Simulation summary

compound  space group  case  theory  remark  result
β-Si3N4(10-10) with 4.5 NH2 and 4.5 NH per nm²  -  O atom (in CHO2; bonded to C; accepting an H bond from N) of the adsorbed product of the step NH2* + HCOOH → O2CH* + NH3, coverage 0.76 per nm²  r2SCAN on r2SCAN+rVV10 geometries  the product may have lower forms  ground-state partial charge on O from Bader analysis -1.20 e
monoclinic hafnium oxide  -  substitutional aluminum on the hafnium site paired with substitutional lanthanum on the hafnium site, charge -2  r²SCAN  -  Bader partial charge q on one oxygen atom lying 1.0 Å from the defect center -1.43 e; Bader partial charge q on one oxygen atom lying 2.0 Å from the defect center -1.39 e; Bader partial charge q on one oxygen atom lying 2.3 Å from the defect center -1.40 e; Bader partial charge q on one oxygen atom lying 2.6 Å from the defect center -1.34 e; Bader partial charge q on one hafnium atom lying 2.9 Å from the defect center 2.62 e; Bader partial charge q on one hafnium atom lying 3.0 Å from the defect center 2.63 e
hydroxylated bixbyite Y2O3(111), with 3.1 bridging OH per nm²  -  surface O atom (bonded to 3 Y, and to Mo of the adsorbate; 0.8 Å below the adsorbate-free surface's top heavy atom) beside reacted MoO2Cl2 (split into ClMoO2 (on O and Y) and Cl (on Y)), coverage 0.52 per nm²  r2SCAN on r2SCAN+rVV10 geometries  other products may be lower  ground-state partial charge on O from Bader analysis -1.27 e; QTAIM charge of O in the presence of the core hole, including the hole's charge -0.80 e
bare MgO(100)  -  O atom (bonded to C, and to 4 Mg of the surface) of intact adsorbed Mo(CO)6, coverage 0.71 per nm²  r2SCAN on r2SCAN+rVV10 geometries  a bond of the surface opens  ground-state partial charge on O from Bader analysis -1.42 e; QTAIM charge of O in the presence of the core hole, including the hole's charge -0.84 e; ΔN_Bader of the adsorbate (core-hole state minus ground state, overestimates charge transfer) 0.20
hydroxylated m-ZrO2(-111) slab with 4.5 bridge-bonded OH per nm² of surface  -  O atom (bonded to C, and to Zr of the surface) of intact adsorbed tBuCOOH, coverage 0.75 per nm²  r2SCAN on r2SCAN+rVV10 geometries  at best metastable, as a reacted form is lower  ground-state partial charge on O from Bader analysis -1.27 e; QTAIM charge of O in the presence of the core hole, including the hole's charge -0.73 e; ΔN_Bader of the adsorbate (core-hole state minus ground state, overestimates charge transfer) 0.13
HfSiO4  I41/amd  F on O's site next to a vacancy of Si, charge -3, atom: O with 2 Hf at 1.92 to 1.97 Å, 1.8 Å from the defect  r²SCAN  -  ground-state q_Bader(O) -1.16 e; change in O Bader charge relative to the perfect crystal 0.32 e
α-cristobalite SiO2(101) with 4.9 single silanols per nm²  -  O atom (in C10H26MoN3O; bonded to H and Mo; accepting 2 H bonds from O, donating an H bond to O) of the adsorbed product of the step O-Mo(NtBu)2(NMe2)* + H2O → O-Mo(NtBu)(NHtBu)(NMe2)(OH)* (earlier: Mo(NtBu)2(NMe2)2 binds at O-H and loses NMe2 as HNMe2), coverage 0.61 per nm²  r2SCAN on r2SCAN+rVV10 geometries  the product may have lower forms  ground-state partial charge on O from Bader analysis -1.31 e; QTAIM charge of O in the presence of the core hole, including the hole's charge -0.84 e; ΔN_Bader of the adsorbate (core-hole state minus ground state, overestimates charge transfer) 0.16
hydroxylated rutile SnO2(110), with 4.7 terminal OH and 4.7 bridging OH per nm²  -  surface O atom (bonded to Sn, and to Si of the adsorbate; accepting an H bond from O; level with the adsorbate-free surface's top heavy atom) beside the adsorbed product of the step O-H* + SiH3(NiPr2) → O-SiH3* + HNiPr2, coverage 0.78 per nm²  r2SCAN on r2SCAN+rVV10 geometries  the product may have lower forms  ground-state partial charge on O from Bader analysis -1.49 e; QTAIM charge of O in the presence of the core hole, including the hole's charge -0.87 e